glassy GaF3, reaction Ga* + 3 F* + 2 NH3(g) → Ga vacancy + GaF3(NH3)2(g) at a top Ga atom (originally bonded to 5 F), A = 1.39 nm² per surface cell by rev-vdW-DF2//r2SCAN+rVV10 (remark: not checked against measurements; one site of one small amorphous model) -> overall reaction energy, normalised to the number of atoms removed 0.03 eV
β-ZrF4(100) with one added ZrF4 unit, reaction Zr* + 4 F* + THF(g) → ZrF4(THF)(g) at the added Zr atom (originally bonded to 6 F), 1.54 nm² cell by HSE06-D3(BJ)//r2SCAN+rVV10 (remark: not checked against measurements) -> overall reaction energy, normalised to the number of atoms removed 0.70 eV
CuCl(110), reaction Cu* + Cl* + H(Me2amd)(g) → Cu vacancy + Cu(Me2amd)(g) + HCl(g) (Me2amd = N,N'-dimethylacetamidinate) at a top Cu atom (originally bonded to 3 Cl), 1.60 nm² cell by rev-vdW-DF2//r2SCAN+rVV10 (remark: r2SCAN+rVV10 missed its lab check on which materials etch; the whole slab distorted, so it may not be the real surface) -> overall reaction energy, normalised to the number of atoms removed 3.44 eV
fluorinated monoclinic ZrO2(-111) surface at a F coverage of 18.0 nm⁻², reaction Zr* + 4 F* + 3 Htfac(g) → Zr vacancy + ZrF(tfac)3(g) + 3 HF(g) (tfac = trifluoroacetylacetonate) at a top Zr atom (originally bonded to 6 F; already out on the surface, 6.4 Å from its lattice site), 1.33 nm² supercell with the surface rebuilt by ωB97M-V//r2SCAN+rVV10 (remark: r2SCAN+rVV10 missed its lab check on which materials etch; the surface has many rebuilt forms, and lower ones may exist; the surface is metastable, as it has a lower form) -> overall reaction energy, normalised to the number of atoms removed 1.97 eV